Relaxed structures from a DFT study of Se on N's site at the threading mixed (a+c) dislocation in AlN (P63mc)

They can include metastable forms and reference structures, such as a clean host or a free molecule. Learned potentials proposed many of the starting structures, and made any amorphous part.

The defect in the dipole's cell (Al336N335Se, charge +1), relaxed in r2SCAN:
672
Lattice="18.421 -18.8895 1.8583 18.7425 18.8895 -2.6399 0 0 9.9566" pbc="T T T"
N 22.888 11.66 -1.553
N 16.701 11.747 -1.481
Al 27.506 7.237 -1.403
N 19.824 11.7 -1.436
N 15.289 14.513 -1.381
Al 25.932 9.865 -1.272
N 18.457 14.42 -1.262
N 21.547 14.378 -1.292
Al 26.068 4.577 -1.056
Al 24.43 7.216 -1.075
Al 13.497 9.943 -1.149
Al 15.107 7.205 -1
Al 22.868 9.878 -1.003
Al 24.453 12.527 -1.026
N 20.38 17.095 -0.988
N 17.297 17.15 -0.984
Al 18.252 7.218 -0.887
Al 21.358 7.208 -0.912
Al 16.649 9.924 -0.947
Al 19.779 9.899 -0.898
Al 15.133 12.659 -0.945
Al 27.882 2.034 -0.777
Al 16.827 4.517 -0.798
Al 19.945 4.522 -0.768
Al 23.019 4.526 -0.844
Al 18.293 12.6 -0.806
Al 21.398 12.572 -0.832
Al 34.495 0.954 -0.664
Al 31.376 1.256 -0.737
Al 24.833 1.846 -0.672
Al 29.571 -0.506 -0.561
Al 18.675 1.821 -0.576
Al 21.758 1.82 -0.598
Al 16.946 15.328 -0.617
Al 20.059 15.282 -0.589
Al 23.586 -0.887 -0.374
Al 26.657 -0.818 -0.391
N 31.939 4.621 -0.326
Al 18.9 18.003 -0.286
Al 33.494 3.69 -0.174
Al 25.457 -3.578 -0.099
Al 9.438 0.453 -0.075
N 30.394 -4.281 -0.013
N 7.1 4.414 -0.015
Al 28.648 -3.476 0.119
Al 6.548 0.776 0.05
Al 3.493 0.864 0.055
Al 27.193 -6.253 0.196
Al 13.182 -3.677 0.235
N 8.84 7.1 0.306
Al 5.437 3.535 0.386
Se 29.166 4.436 0.429
N 10.378 4.269 0.482
N 27.441 7.268 0.486
N 10.411 9.918 0.464
Al 30.359 -6.131 0.553
N 8.715 -4.661 0.63
Al 8.623 3.432 0.602
N 25.885 9.894 0.612
Al 11.771 -6.362 0.712
Al 7.201 6.206 0.703
N 11.966 7.117 0.656
N 7.169 -7.27 0.789
N 25.995 4.539 0.847
N 24.415 7.21 0.813
N 13.52 9.947 0.767
N 32.628 -1.571 0.889
N 15.123 7.195 0.912
N 22.845 9.89 0.889
N 24.403 12.566 0.861
Al 10.263 -9.006 0.987
Al 10.27 -3.866 0.997
N 13.675 4.411 0.964
N 23.001 4.517 1.048
Al 10.365 6.123 1.046
Al 29.071 6.651 0.995
N 18.262 7.212 1.016
N 21.357 7.206 0.984
Al 27.456 9.046 1.044
N 16.659 9.928 0.96
N 19.773 9.907 1.001
N 15.151 12.676 0.964
Al 32.215 -3.413 1.081
N 27.844 1.842 1.141
Al 31.16 3.476 1.076
N 16.846 4.498 1.11
N 19.956 4.51 1.131
N 18.28 12.621 1.096
N 21.365 12.597 1.064
Al 8.742 -6.406 1.202
N 5.813 -4.573 1.159
N 31.366 1.529 1.198
N 24.853 1.82 1.24
Al 11.939 8.971 1.2
N 29.569 -0.56 1.32
N 34.501 1.022 1.252
N 12.5 1.61 1.327
N 15.605 1.764 1.315
N 18.699 1.803 1.327
N 21.782 1.805 1.305
Al 25.978 6.342 1.318
N 20.007 15.318 1.312
N 16.903 15.357 1.287
Al 13.554 6.258 1.419
Al 24.401 8.991 1.373
Al 13.519 11.781 1.361
N 7.788 -1.967 1.494
N 20.53 -0.908 1.539
N 23.612 -0.907 1.529
N 26.663 -0.901 1.51
Al 12.157 3.439 1.54
Al 22.913 6.315 1.547
Al 15.073 9.023 1.459
Al 22.902 11.657 1.535
N 4.717 -1.836 1.596
N 11.317 -1.335 1.629
N 14.354 -0.994 1.635
N 17.444 -0.917 1.571
Al 34.267 -0.818 1.598
Al 27.326 3.525 1.567
Al 24.524 3.627 1.645
Al 16.707 6.316 1.597
Al 19.827 6.316 1.634
Al 18.214 9.016 1.579
Al 21.323 8.995 1.552
Al 16.687 11.727 1.588
Al 19.821 11.689 1.643
N 18.849 18.048 1.611
N 22.33 -14.389 1.709
N 19.224 -14.341 1.724
Al 7.375 -3.747 1.723
N 22.353 -3.624 1.743
Al 31.318 -0.538 1.741
Al 15.315 3.583 1.718
Al 15.258 14.456 1.681
N 19.253 -3.614 1.759
N 25.479 -3.621 1.81
N 9.412 0.484 1.788
Al 18.435 3.615 1.778
Al 21.514 3.613 1.757
N 33.296 3.771 1.752
Al 18.435 14.389 1.812
Al 21.533 14.356 1.791
Al 18.841 -17.989 1.933
N 16.215 -14.26 1.885
N 20.94 -11.687 1.873
N 24.085 -11.737 1.933
N 22.555 -9.024 1.939
N 20.947 -6.319 1.882
N 24.07 -6.333 1.923
N 16.183 -3.629 1.867
N 6.557 0.817 1.94
Al 23.347 0.905 1.949
Al 26.396 0.89 1.9
Al 29.471 1.261 1.894
N 17.848 -11.64 1.972
N 19.439 -8.99 1.962
N 17.853 -6.305 1.965
Al 4.383 -3.644 1.971
N 28.671 -3.49 2.017
Al 14.126 0.835 2.01
N 3.51 0.894 1.953
Al 17.194 0.899 1.993
Al 20.273 0.904 1.98
N 16.356 -8.973 2.136
N 25.7 -9.031 2.063
N 27.222 -6.269 2.105
N 13.156 -3.756 2.102
Al 33.111 1.968 2.077
Al 17.283 17.11 2.094
Al 20.357 17.068 2.089
Al 20.746 -15.301 2.21
N 14.791 -6.329 2.188
Al 19.02 -1.803 2.213
Al 22.101 -1.809 2.192
Al 25.183 -1.806 2.21
Al 28.292 -1.663 2.204
Al 11.172 0.522 2.174
Al 17.699 -15.271 2.295
N 14.785 -11.606 2.271
Al 15.95 -1.82 2.285
Al 9.48 -1.481 2.33
Al 6.336 -1.018 2.273
Al 3.235 -0.927 2.326
N 5.453 3.571 2.293
Al 19.385 -12.581 2.449
Al 22.482 -12.619 2.425
Al 20.82 -4.51 2.384
Al 23.935 -4.516 2.411
Al 12.9 -1.965 2.394
Al 20.991 -9.904 2.515
N 13.294 -8.947 2.454
Al 19.413 -7.198 2.529
Al 22.511 -7.219 2.501
N 30.409 -6.134 2.475
Al 17.748 -4.502 2.457
N 8.636 3.436 2.492
Al 16.34 -12.527 2.648
Al 17.913 -9.874 2.622
Al 24.111 -9.933 2.56
Al 25.652 -7.203 2.609
N 11.721 -6.337 2.591
Al 27.118 -4.428 2.56
Al 8.19 1.593 2.647
N 7.227 6.224 2.612
N 11.769 -11.551 2.675
Al 16.355 -7.194 2.696
Al 14.726 -4.54 2.656
Al 5.11 1.741 2.652
Al 2.032 1.797 2.654
Al 27.251 -9.949 2.756
N 10.143 -3.66 2.769
N 30.519 3.736 2.803
N 28.968 6.423 2.834
Al 14.856 -9.845 2.886
N 10.216 -8.99 2.871
Al 28.803 -7.124 2.87
N 27.418 9.002 2.927
Al 13.306 -12.529 3.027
Al 13.311 -7.184 3.016
N 32.164 -3.423 2.962
Al 7.102 4.375 3.048
Al 32.006 4.747 2.978
N 10.42 6.124 2.968
N 8.687 -6.36 3.082
Al 11.705 -4.545 3.104
Al 30.433 -4.306 3.073
N 11.974 8.961 3.117
N 25.928 6.314 3.202
Al 11.829 -9.805 3.271
N 13.582 6.243 3.329
N 24.369 8.973 3.263
N 13.544 11.79 3.278
N 12.14 3.448 3.432
N 27.474 3.637 3.359
Al 29.039 4.64 3.441
N 22.882 6.284 3.442
Al 8.811 7.087 3.367
N 15.092 9.02 3.37
N 21.308 8.986 3.447
N 22.887 11.661 3.425
Al 10.266 -7.233 3.455
N 34.227 -0.766 3.485
N 24.516 3.587 3.535
N 16.706 6.302 3.502
N 19.809 6.297 3.535
N 18.215 9.014 3.482
Al 10.383 9.909 3.527
N 16.702 11.744 3.497
N 19.824 11.699 3.542
N 7.276 -3.664 3.588
N 31.311 -0.507 3.59
N 15.295 3.562 3.624
Al 10.421 4.296 3.567
Al 27.462 7.27 3.594
N 15.291 14.503 3.596
Al 8.832 -4.619 3.747
N 18.407 3.589 3.681
N 21.483 3.579 3.656
Al 11.948 7.125 3.717
Al 25.927 9.873 3.714
N 18.457 14.418 3.716
N 21.546 14.378 3.686
N 18.854 -17.954 3.836
N 23.308 0.87 3.848
N 26.388 0.91 3.791
N 29.491 1.265 3.772
Al 13.497 9.942 3.829
Al 7.211 -7.244 3.887
N 4.314 -3.598 3.863
N 14.099 0.799 3.905
N 17.159 0.864 3.892
N 20.232 0.87 3.88
N 33.049 2.049 3.933
Al 24.421 7.218 3.903
Al 32.636 -1.654 3.962
N 11.152 0.552 4.05
Al 13.651 4.453 4.026
Al 26.003 4.596 3.962
Al 15.106 7.205 3.978
Al 16.649 9.922 4.031
Al 22.865 9.879 3.975
Al 24.451 12.53 3.953
Al 15.135 12.654 4.034
N 17.296 17.145 3.995
N 20.379 17.096 3.991
N 20.744 -15.273 4.113
N 18.98 -1.836 4.112
N 22.064 -1.841 4.093
N 25.157 -1.826 4.11
N 28.256 -1.706 4.097
Al 23.003 4.525 4.146
Al 18.25 7.218 4.092
Al 21.355 7.208 4.068
Al 19.778 9.898 4.081
Al 21.397 12.573 4.147
N 17.648 -15.236 4.192
N 15.909 -1.861 4.181
N 9.424 -1.382 4.232
N 6.277 -0.965 4.176
N 3.178 -0.88 4.226
Al 27.862 1.959 4.221
Al 16.825 4.517 4.181
Al 19.939 4.523 4.212
Al 18.293 12.599 4.172
N 19.373 -12.565 4.345
N 22.489 -12.597 4.327
Al 5.824 -4.592 4.257
N 20.79 -4.533 4.284
N 23.921 -4.532 4.318
N 12.881 -2.021 4.273
Al 34.506 0.964 4.348
Al 31.386 1.269 4.286
Al 24.819 1.84 4.315
N 20.982 -9.898 4.414
N 19.386 -7.209 4.425
N 22.502 -7.225 4.405
N 17.705 -4.53 4.351
Al 12.5 1.676 4.398
Al 15.587 1.794 4.389
Al 18.673 1.82 4.403
Al 21.752 1.818 4.383
Al 16.944 15.325 4.36
Al 20.057 15.282 4.389
N 16.301 -12.518 4.534
N 17.884 -9.873 4.515
N 24.12 -9.927 4.468
N 25.662 -7.212 4.522
N 14.662 -4.579 4.54
N 27.119 -4.456 4.476
Al 29.578 -0.517 4.459
N 8.138 1.655 4.538
Al 17.386 -17.052 4.572
N 16.31 -7.205 4.585
Al 7.735 -2.042 4.593
Al 17.425 -0.893 4.649
Al 20.504 -0.893 4.616
Al 23.583 -0.891 4.606
Al 26.651 -0.838 4.605
N 1.982 1.842 4.552
N 5.066 1.788 4.551
N 27.279 -9.957 4.672
Al 4.687 -1.868 4.674
Al 11.289 -1.212 4.724
Al 14.34 -0.951 4.711
Al 18.895 18.005 4.692
Al 19.244 -14.373 4.807
Al 22.347 -14.418 4.783
N 14.812 -9.835 4.77
N 28.836 -7.138 4.788
Al 19.238 -3.596 4.838
Al 22.329 -3.608 4.817
N 32.007 4.777 4.791
N 13.262 -12.456 4.923
N 13.244 -7.22 4.9
Al 25.455 -3.586 4.883
Al 9.438 0.452 4.904
Al 33.471 3.699 4.936
Al 16.189 -14.316 4.964
Al 24.08 -11.75 5.002
Al 20.952 -11.701 4.951
Al 19.449 -8.99 5.044
Al 22.549 -9.022 5.014
Al 17.859 -6.288 5.049
Al 20.939 -6.308 4.96
Al 24.051 -6.317 4.998
N 11.619 -4.625 4.973
N 30.394 -4.288 4.965
Al 16.18 -3.603 4.952
Al 6.549 0.776 5.029
Al 3.494 0.864 5.034
N 7.099 4.414 4.963
Al 17.879 -11.66 5.062
Al 25.68 -9.031 5.131
Al 28.65 -3.48 5.104
N 11.748 -9.859 5.157
Al 16.386 -8.961 5.225
Al 27.193 -6.256 5.175
Al 13.181 -3.676 5.214
Al 14.844 -11.593 5.34
N 10.206 -7.267 5.334
Al 14.81 -6.309 5.284
N 28.944 4.694 5.319
N 8.84 7.101 5.285
Al 5.435 3.536 5.364
N 10.411 9.919 5.443
Al 30.36 -6.134 5.532
Al 30.564 3.936 5.548
N 10.378 4.269 5.46
N 27.42 7.278 5.465
Al 13.326 -8.961 5.555
N 8.715 -4.659 5.608
Al 8.623 3.433 5.581
N 11.966 7.118 5.634
N 25.891 9.893 5.599
Al 11.769 -6.359 5.692
Al 7.201 6.206 5.681
N 13.52 9.947 5.746
Al 11.822 -11.583 5.824
N 7.167 -7.265 5.768
N 25.997 4.582 5.821
Al 29.017 6.458 5.847
N 24.404 7.219 5.791
N 24.404 12.566 5.841
N 32.626 -1.599 5.862
N 13.675 4.411 5.943
N 15.123 7.194 5.891
N 16.659 9.927 5.938
N 22.843 9.893 5.867
N 15.152 12.674 5.944
Al 10.255 -9.003 5.962
Al 10.27 -3.863 5.975
N 23.022 4.512 6.036
Al 10.365 6.123 6.024
N 18.262 7.211 5.995
N 21.357 7.205 5.963
Al 27.466 9.033 6.034
N 19.773 9.907 5.98
N 21.365 12.598 6.043
N 5.812 -4.571 6.137
Al 32.218 -3.422 6.059
N 27.928 1.939 6.084
N 16.848 4.497 6.089
N 19.962 4.509 6.111
N 18.281 12.619 6.074
Al 8.74 -6.404 6.181
N 34.514 1.012 6.24
N 31.448 1.329 6.185
N 24.864 1.827 6.211
Al 11.939 8.972 6.179
N 29.55 -0.542 6.324
N 12.5 1.61 6.306
N 15.606 1.763 6.293
N 18.701 1.803 6.305
N 21.787 1.803 6.283
Al 27.549 3.725 6.294
Al 25.969 6.367 6.305
Al 13.518 11.782 6.34
N 20.007 15.318 6.29
N 16.905 15.351 6.264
Al 13.554 6.258 6.398
Al 15.073 9.023 6.438
Al 24.399 8.996 6.351
N 17.329 -17.003 6.466
N 7.787 -1.966 6.472
N 17.444 -0.917 6.55
N 20.529 -0.908 6.517
N 23.608 -0.903 6.505
N 26.664 -0.849 6.494
Al 12.158 3.439 6.518
Al 22.914 6.313 6.526
Al 21.323 8.994 6.53
Al 22.902 11.658 6.514
N 4.716 -1.835 6.575
N 11.316 -1.335 6.607
N 14.354 -0.995 6.613
Al 34.258 -0.82 6.57
Al 24.58 3.632 6.63
Al 16.708 6.316 6.576
Al 19.828 6.315 6.614
Al 18.215 9.015 6.558
Al 16.688 11.726 6.567
Al 19.821 11.688 6.621
N 18.846 18.045 6.59
N 22.327 -14.389 6.686
N 19.215 -14.339 6.699
Al 7.375 -3.746 6.701
N 19.253 -3.613 6.738
N 22.353 -3.621 6.721
Al 31.314 -0.529 6.711
Al 15.316 3.583 6.696
Al 21.528 3.611 6.735
Al 15.259 14.454 6.658
N 16.164 -14.273 6.846
N 16.182 -3.63 6.845
N 25.483 -3.602 6.79
N 9.412 0.484 6.766
Al 18.439 3.615 6.756
N 33.453 3.744 6.795
Al 18.436 14.387 6.789
Al 21.533 14.356 6.77
Al 18.844 -17.987 6.919
N 20.938 -11.687 6.851
N 24.085 -11.737 6.911
N 19.439 -8.99 6.94
N 22.556 -9.022 6.918
N 17.854 -6.302 6.943
N 20.948 -6.318 6.86
N 24.072 -6.327 6.903
N 6.557 0.817 6.918
N 3.51 0.894 6.932
Al 23.364 0.912 6.923
Al 26.464 0.982 6.859
Al 29.596 1.403 6.867
N 17.845 -11.643 6.951
N 25.7 -9.029 7.041
Al 4.381 -3.643 6.95
N 28.669 -3.482 6.999
Al 14.126 0.835 6.988
Al 17.195 0.899 6.971
Al 20.277 0.904 6.958
Al 33.049 1.969 6.997
N 16.36 -8.963 7.113
N 27.222 -6.265 7.084
N 13.156 -3.756 7.081
Al 17.282 17.104 7.068
Al 20.356 17.067 7.066
Al 20.741 -15.299 7.187
N 14.796 -11.571 7.226
N 14.788 -6.332 7.167
Al 19.021 -1.802 7.192
Al 22.103 -1.805 7.169
Al 25.191 -1.776 7.182
Al 28.288 -1.641 7.173
Al 11.172 0.522 7.153
Al 17.681 -15.261 7.26
Al 15.95 -1.82 7.263
Al 9.48 -1.48 7.308
Al 6.335 -1.017 7.252
Al 3.234 -0.926 7.304
N 5.458 3.571 7.271
N 30.492 3.644 7.316
Al 19.384 -12.581 7.429
Al 22.481 -12.618 7.403
N 13.281 -8.956 7.437
Al 17.748 -4.5 7.436
Al 20.821 -4.509 7.362
Al 23.939 -4.506 7.388
Al 12.9 -1.965 7.373
Al 20.991 -9.904 7.493
Al 24.111 -9.933 7.539
Al 19.413 -7.198 7.507
Al 22.512 -7.216 7.479
N 30.409 -6.133 7.454
Al 27.118 -4.421 7.537
N 8.638 3.436 7.47
Al 16.33 -12.528 7.616
Al 17.912 -9.874 7.599
Al 25.652 -7.201 7.587
N 11.719 -6.337 7.57
Al 14.725 -4.541 7.635
Al 8.19 1.593 7.626
Al 5.11 1.742 7.63
Al 2.031 1.799 7.63
N 7.229 6.225 7.59
N 11.761 -11.567 7.686
Al 27.251 -9.948 7.734
Al 16.357 -7.188 7.676
N 10.143 -3.66 7.748
N 28.989 6.392 7.724
N 10.207 -8.987 7.844
Al 28.803 -7.122 7.848
Al 31.99 4.578 7.759
Al 14.863 -9.826 7.867
N 32.167 -3.429 7.943
N 10.421 6.125 7.946
N 27.432 8.986 7.918
Al 13.306 -7.188 7.995
Al 30.432 -4.302 8.05
Al 7.104 4.375 8.026
Al 13.349 -12.405 8.088
N 8.686 -6.357 8.06
Al 11.704 -4.545 8.082
Al 29.154 4.59 8.104
N 11.975 8.962 8.095
N 27.53 3.689 8.174
N 25.941 6.32 8.194
N 24.369 8.971 8.24
Al 11.8 -9.815 8.264
N 13.583 6.243 8.308
Al 8.811 7.088 8.346
N 15.092 9.021 8.348
N 13.544 11.793 8.257
Al 10.263 -7.233 8.432
N 12.141 3.448 8.411
N 22.888 6.287 8.421
N 21.309 8.986 8.426
N 34.221 -0.783 8.461
N 24.545 3.594 8.52
Al 10.421 4.296 8.545
N 16.707 6.302 8.481
N 19.811 6.298 8.513
N 18.215 9.015 8.461
Al 10.383 9.911 8.505
N 7.276 -3.663 8.567
N 31.295 -0.529 8.592
N 15.297 3.562 8.603
N 21.492 3.58 8.632
Al 8.832 -4.618 8.726
N 18.41 3.589 8.659
Al 11.948 7.126 8.695
N 18.855 -17.953 8.819
N 4.314 -3.598 8.842
N 23.319 0.876 8.826
N 26.418 0.954 8.759
N 29.511 1.309 8.759
Al 7.213 -7.244 8.866
Al 32.63 -1.663 8.933
N 14.1 0.799 8.883
N 17.161 0.865 8.87
N 20.236 0.871 8.859
N 33.031 2.013 8.884
N 11.152 0.552 9.028
Al 13.652 4.453 9.004
N 20.758 -15.273 9.089
N 18.98 -1.836 9.091
N 22.067 -1.837 9.071
N 25.161 -1.809 9.083
N 28.249 -1.697 9.07
N 17.69 -15.23 9.156
Al 5.824 -4.592 9.235
N 15.909 -1.86 9.159
N 9.424 -1.381 9.211
N 6.277 -0.964 9.154
N 3.177 -0.88 9.204
N 19.381 -12.562 9.325
N 22.492 -12.596 9.305
N 17.705 -4.531 9.33
N 20.791 -4.531 9.262
N 23.924 -4.526 9.294
N 12.881 -2.021 9.251
N 20.984 -9.896 9.392
N 24.122 -9.926 9.446
N 19.387 -7.207 9.403
N 22.503 -7.222 9.383
Al 12.501 1.676 9.376
Al 15.588 1.794 9.367
Al 17.377 -17.041 9.545
N 16.311 -12.511 9.504
N 17.887 -9.869 9.491
N 25.663 -7.21 9.5
N 14.663 -4.579 9.518
N 27.119 -4.452 9.453
N 8.138 1.655 9.516
N 1.981 1.841 9.53
N 5.066 1.788 9.529
N 16.309 -7.209 9.565
Al 7.735 -2.041 9.571
Al 17.425 -0.893 9.627
Al 20.505 -0.892 9.593
N 27.279 -9.956 9.651
Al 4.687 -1.868 9.652
Al 11.289 -1.212 9.703
Al 14.34 -0.951 9.689
Al 19.264 -14.373 9.783
Al 22.354 -14.418 9.762
N 14.813 -9.857 9.754
N 28.837 -7.136 9.766
Al 19.238 -3.596 9.817
Al 22.33 -3.606 9.794
N 13.275 -12.495 9.946
Al 20.957 -11.699 9.93
N 13.247 -7.222 9.878
Al 20.939 -6.306 9.938
Al 16.18 -3.602 9.93
Al 16.257 -14.307 9.959
Al 17.884 -11.655 10.036
Al 24.082 -11.749 9.98
Al 19.451 -8.987 10.022
Al 22.551 -9.02 9.992
Al 17.858 -6.291 10.028
Al 24.053 -6.313 9.975
N 11.62 -4.627 9.951
N 11.755 -9.854 10.141
Al 25.68 -9.03 10.109
Al 16.385 -8.969 10.204
N 10.206 -7.27 10.313
Al 14.81 -6.309 10.262
Al 14.851 -11.621 10.35
Al 13.33 -8.965 10.53
Al 11.813 -11.6 10.754
N 17.325 -17.002 11.445
